Crystal & Case & Functional & Remark & Result \\
\hline
amorphous InGaO_x (In/Ga = 1/5) & O atom (bonded to 1 In and 2 Ga; 2.70 Å from the defect) at interstitial H (charge +1; as a hydroxyl; nearest metals Ga at 2.4 Å, Ga at 2.5 Å, Ga at 2.7 Å, Ga at 2.7 Å and In at 3.5 Å) & HSE06 on r2SCAN geometries & such values missed their lab check; a learned potential made the glass; includes a lasting rearrangement of the glass & ¹⁷O QCC (C_Q) 5.24 MHz \\
amorphous InZnO_x (In/Zn = 2/1) & O atom (bonded to 3 In and 1 Zn; 2.66 Å from the defect) at an O vacancy holding one H (charge +1; as H on metal; the missing O was bonded to 3 In; nearest metals In at 2.1 Å, In at 2.2 Å, In at 2.5 Å, Zn at 3.1 Å and Zn at 3.1 Å) & r²SCAN & such values missed their lab check; a learned potential made the glass & ¹⁷O QCC (C_Q) 1.23 MHz; EFG asymmetry parameter η 0.84 \\
amorphous GaZnO_x (Ga/Zn = 5/1) & O atom (bonded to 3 Ga; 3.18 Å from the defect) at an O vacancy (charge 0; the missing O was bonded to 2 Ga and 1 Zn; nearest metals Ga at 1.6 Å, Ga at 1.7 Å, Zn at 2.6 Å, Ga at 3.0 Å and Ga at 3.3 Å) & HSE06 on r2SCAN geometries & such values missed their lab check; a learned potential made the glass & ¹⁷O QCC (C_Q) 4.54 MHz \\
amorphous Ga2O3 & O atom (bonded to 3 Ga; 3.23 Å from the defect) (the higher in coupling of 2 such) at interstitial H (charge -1; as a hydroxyl; nearest metals Ga at 2.4 Å, Ga at 2.6 Å, Ga at 2.6 Å, Ga at 2.7 Å and Ga at 2.8 Å) & r²SCAN & such values missed their lab check; a learned potential made the glass; metals trap two of the electrons; includes a lasting rearrangement of the glass & ¹⁷O QCC (C_Q) 6.62 MHz; EFG asymmetry parameter η 0.76 \\
amorphous InGaO_x (In/Ga = 1/2) & O atom (bonded to 2 In and 2 Ga; 3.56 Å from the defect) at an O vacancy (charge +2; the missing O was bonded to 1 In and 2 Ga; nearest metals Ga at 2.1 Å, In at 2.1 Å, Ga at 2.2 Å, Ga at 2.6 Å and Ga at 3.4 Å) & HSE06 on r2SCAN geometries & such values missed their lab check; a learned potential made the glass & ¹⁷O QCC (C_Q) 3.33 MHz \\
amorphous 1:4:1 indium-gallium-zinc oxide & O atom (bonded to 1 In, 1 Ga and 1 Zn; 3.57 Å from the defect) at interstitial H (charge -1; as a hydroxyl; nearest metals Ga at 2.4 Å, In at 2.7 Å, Ga at 3.0 Å, Ga at 3.3 Å and Ga at 3.4 Å) & r²SCAN & such values missed their lab check; a learned potential made the glass; metals trap two of the electrons, and in HSE06 such forms are almost never as stable as charge +1; includes a lasting rearrangement of the glass & ¹⁷O QCC (C_Q) 4.57 MHz; EFG asymmetry parameter η 0.25 \\
amorphous 2:3:1 indium-gallium-zinc oxide & O atom (bonded to 2 Ga and 1 Zn; 3.10 Å from the defect) at an O vacancy holding one H (charge -1; as H on metal; the missing O was bonded to 1 In, 2 Ga and 1 Zn; nearest metals In at 1.6 Å, Ga at 2.0 Å, Ga at 2.1 Å, Zn at 2.7 Å and Ga at 3.5 Å) & LAK on r2SCAN geometries & such values missed their lab check; a learned potential made the glass; it may ionize in a larger cell; metals trap two of the electrons, and in HSE06 such forms are almost never as stable as charge +1 & ¹⁷O QCC (C_Q) 5.21 MHz \\
amorphous In-Ga oxide (In:Ga = 1:1) & O atom (bonded to 2 In and 1 Ga; 3.70 Å from the defect) at interstitial H (charge -1; as a hydroxyl; nearest metals Ga at 2.6 Å, In at 2.6 Å, In at 2.6 Å, Ga at 3.1 Å and In at 3.2 Å) & HSE06 on r2SCAN geometries & such values missed their lab check; a learned potential made the glass; it may ionize in a larger cell; metals trap two of the electrons, and in HSE06 such forms are almost never as stable as charge +1; includes a lasting rearrangement of the glass & ¹⁷O QCC (C_Q) 4.64 MHz \\
amorphous In-Ga-Zn oxide (In:Ga:Zn = 3:2:1) & O atom (bonded to 1 In and 2 Ga; to 2 In and 2 Ga without the defect; 2.42 Å from the defect) at an O vacancy holding two H (charge 0; as two H on metals; the missing O was bonded to 3 In and 1 Ga; nearest metals In at 2.1 Å, Ga at 2.2 Å, In at 2.4 Å, In at 2.4 Å and Ga at 3.7 Å) & HSE06 on r2SCAN geometries & such values missed their lab check; a learned potential made the glass; the sign means little, as η is near 1 & ¹⁷O QCC (C_Q) -3.56 MHz \\
amorphous In-Ga-Zn oxide (In:Ga:Zn = 2:1:3) & O atom (bonded to 1 In and 3 Zn; 3.43 Å from the defect) at an O vacancy holding one H (charge +1; as H on metal; the missing O was bonded to 3 In and 1 Zn; nearest metals In at 2.0 Å, Zn at 2.3 Å, In at 2.4 Å, In at 2.5 Å and Zn at 2.8 Å) & r²SCAN & such values missed their lab check; a learned potential made the glass & ¹⁷O QCC (C_Q) 2.62 MHz; EFG asymmetry parameter η 0.61 \\
amorphous 3:1:2 indium-gallium-zinc oxide & O atom (bonded to 4 In; 2.55 Å from the defect) at an O vacancy (charge +2; the missing O was bonded to 2 In, 1 Ga and 1 Zn; nearest metals In at 1.9 Å, Ga at 2.0 Å, In at 2.6 Å, In at 2.9 Å and Zn at 3.2 Å) & LAK on r2SCAN geometries & such values missed their lab check; a learned potential made the glass; includes a lasting rearrangement of the glass; the sign means little, as η is near 1 & ¹⁷O QCC (C_Q) -2.57 MHz \\
amorphous In-Zn oxide (In:Zn = 1:2) & O atom (bonded to 2 In and 2 Zn at 2.00 to 2.22 Å) (the higher in coupling of 2 such), defect-free, quenched sample 7 & HSE06 on r2SCAN geometries & such values missed their lab check; a learned potential made the glass & ¹⁷O QCC (C_Q) 2.77 MHz \\
amorphous InGaO_x (In/Ga = 2/1) & O atom (bonded to 2 In and 1 Ga; 2.67 Å from the defect) at an O vacancy (charge 0; the missing O was bonded to 2 In and 2 Ga; nearest metals Ga at 1.6 Å, Ga at 1.7 Å, In at 2.6 Å, In at 2.8 Å and Ga at 3.4 Å) & LAK on r2SCAN geometries & such values missed their lab check; a learned potential made the glass; includes a lasting rearrangement of the glass & ¹⁷O QCC (C_Q) 4.68 MHz \\
amorphous InGaZnO4 & O atom (bonded to 1 In, 1 Ga and 1 Zn; 3.31 Å from the defect) at an O vacancy holding one H (charge -1; as H on metal; the missing O was bonded to 1 In, 1 Ga and 1 Zn; nearest metals Zn at 1.7 Å, In at 1.9 Å, Ga at 2.3 Å, Ga at 2.6 Å and Ga at 3.1 Å) & LAK on r2SCAN geometries & such values missed their lab check; a learned potential made the glass; it may ionize in a larger cell; metals trap two of the electrons, and in HSE06 such forms are almost never as stable as charge +1 & ¹⁷O QCC (C_Q) 4.29 MHz \\
amorphous GaZnO_x (Ga/Zn = 1/1) & O atom (bonded to 2 Ga and 1 Zn; 3.18 Å from the defect) at an O vacancy holding one H (charge +1; as H on metal; the missing O was bonded to 1 Ga and 3 Zn; nearest metals Zn at 1.7 Å, Zn at 2.0 Å, Ga at 2.1 Å, Zn at 2.9 Å and Ga at 3.4 Å) & HSE06 on r2SCAN geometries & such values missed their lab check; a learned potential made the glass & ¹⁷O QCC (C_Q) 5.56 MHz \\
amorphous 4:1:1 indium-gallium-zinc oxide & O atom (bonded to 4 In; 3.01 Å from the defect) (the lower in coupling of 2 such) at an O vacancy with one H 2.9 Å away (charge -1; as H on metal; the missing O was bonded to 3 In and 1 Zn; the metals nearest to the vacant site are In at 1.9 Å, In at 2.1 Å, Zn at 2.2 Å, In at 2.2 Å and In at 3.6 Å) & LAK on r2SCAN geometries & such values missed their lab check; a learned potential made the glass; it may ionize in a larger cell; metals trap two of the electrons, and in HSE06 such forms are almost never as stable as charge +1 & ¹⁷O QCC (C_Q) 1.51 MHz \\